First-principles data

crystal; space group; theory; surface formation energy [J/m2]
cubic BaCuSi (210) surface; P2_13; r2SCAN+rVV10; 0.90